Calculations on TeS<sub>2</sub> (C2) with r2SCAN+D3(BJ) yield a shear modulus (Hill average) of 10.43 GPa, a Young's modulus (Hill average) of 26.12 GPa, a Poisson's ratio (Hill average) of 0.253, a longitudinal speed of sound in a polycrystal of 2.839 km/s, a transverse speed of sound in a polycrystal of 1.634 km/s and an elastic Debye temperature of 179.7 K.

With r2SCAN, we obtain for Al<sub>3</sub>Ga<sub>2</sub>N<sub>5</sub> (Imm2) a shear modulus (Hill average) of 123.9 GPa, a Young's modulus (Hill average) of 309.7 GPa, a Poisson's ratio (Hill average) of 0.250, a Vickers hardness (empirical estimate) of 18.71 GPa, a longitudinal speed of sound in a polycrystal of 9.125 km/s and a transverse speed of sound in a polycrystal of 5.269 km/s.

Calculations on NbTaIn<sub>2</sub>O<sub>8</sub> (P2) with SevenNet-0 (machine-learned potential) yield a shear modulus (Hill average) of 56.11 GPa, a Young's modulus (Hill average) of 150.6 GPa, a highest zone-centre vibration of the computed cell of 771.2 cm⁻¹, an energy of mixing from InTaO4 and InNbO4 in the P2/c structure of -0.344 meV/atom, a Poisson's ratio (Hill average) of 0.342 and a longitudinal speed of sound in a polycrystal of 5.796 km/s.

With PET-OMAD-S (machine-learned potential), we obtain for In4PAsSb2 (Amm2) a shear modulus (Hill average) of 21.80 GPa, a Young's modulus (Hill average) of 56.86 GPa, a Poisson's ratio (Hill average) of 0.304, a Vickers hardness (empirical estimate) of 3.291 GPa, a longitudinal speed of sound in a polycrystal of 3.754 km/s and a transverse speed of sound in a polycrystal of 1.991 km/s.

With PET-OMat-S (machine-learned potential), we obtain for Nb<sub>2</sub>ZrCN<sub>2</sub> (P-3m1) a shear modulus (Hill average) of 118.7 GPa, a Young's modulus (Hill average) of 306.7 GPa, an elastic constant C11 of 395.3 GPa, an elastic constant C12 of 139.3 GPa, an elastic constant C13 of 194.9 GPa and an elastic constant C33 of 363.5 GPa.

With MACE-MPA-0 (machine-learned potential), we obtain for Ba3SrO4 (Amm2) a shear modulus (Hill average) of 12.75 GPa, a Young's modulus (Hill average) of 35.24 GPa, a highest zone-centre vibration of the computed cell of 391.8 cm⁻¹, a Poisson's ratio (Hill average) of 0.382, a longitudinal speed of sound in a polycrystal of 3.949 km/s and a transverse speed of sound in a polycrystal of 1.726 km/s.

Calculations on SnGe<sub>4</sub>CSi<sub>2</sub> (P1) with SevenNet-0 (machine-learned potential) yield a shear modulus (Hill average) of 21.41 GPa, a Young's modulus (Hill average) of 58.11 GPa, a highest zone-centre vibration of the computed cell of 658.1 cm⁻¹, an energy of mixing from SnGe5Si2 and SnC5Si2 in the I-4 structure of 110.0 meV/atom, a Poisson's ratio (Hill average) of 0.357 and a Vickers hardness (empirical estimate) of 3.232 GPa.

Calculations on Al<sub>4</sub>OsFe (Pmc2<sub>1</sub>) with PET-OMat-S (machine-learned potential) yield a shear modulus (Hill average) of 74.48 GPa, a Young's modulus (Hill average) of 191.2 GPa, a highest zone-centre vibration of the computed cell of 431.6 cm⁻¹, a Poisson's ratio (Hill average) of 0.283, a longitudinal speed of sound in a polycrystal of 5.862 km/s and a transverse speed of sound in a polycrystal of 3.223 km/s.

With PBEsol, we obtain for ZrSr<sub>5</sub>BaO<sub>8</sub> (Immm) a shear modulus (Hill average) of 54.78 GPa, a Young's modulus (Hill average) of 136.8 GPa, an energy of mixing from Sr6ZrO8 and Ba6ZrO8 in the Fm-3m structure of 11.78 meV/atom, a Poisson's ratio (Hill average) of 0.248, a longitudinal speed of sound in a polycrystal of 5.734 km/s and a transverse speed of sound in a polycrystal of 3.317 km/s.

Calculations on NiCoSc<sub>4</sub>Mg<sub>4</sub> (Cmmm) with SevenNet-l3i5 (machine-learned potential) yield a shear modulus (Hill average) of 19.72 GPa, a Young's modulus (Hill average) of 52.95 GPa, a highest zone-centre vibration of the computed cell of 251.0 cm⁻¹, an energy of mixing from Mg2Sc2Co and Mg2Sc2Ni in the I4/mmm structure of -5.262 meV/atom, a Poisson's ratio (Hill average) of 0.342 and a longitudinal speed of sound in a polycrystal of 5.021 km/s.

With PBEsol, we obtain for Ga<sub>6</sub>SbAs<sub>5</sub> (P31m) a shear modulus (Hill average) of 38.61 GPa, a Young's modulus (Hill average) of 97.16 GPa, an elastic constant C11 of 124.0 GPa, an elastic constant C12 of 44.68 GPa, an elastic constant C13 of 30.07 GPa and an elastic constant C33 of 145.3 GPa.

With HISS, we obtain for Zr<sub>3</sub>GeO<sub>8</sub> (P-43m) a shear modulus (Hill average) of 111.1 GPa, a Young's modulus (Hill average) of 291.0 GPa, a highest zone-centre vibration of the computed cell of 802.6 cm⁻¹, a Poisson's ratio (Hill average) of 0.309, a longitudinal speed of sound in a polycrystal of 8.079 km/s and a transverse speed of sound in a polycrystal of 4.244 km/s.